Computed values

Crystal	Symmetry	Theory	Remark	Highest phonon wavenumber at q = 0 (without LO–TO splitting) [cm^-1]
RuNiCuAl	P4mm	MACE-MPA-0 (machine-learned potential)	without LO-TO splitting	270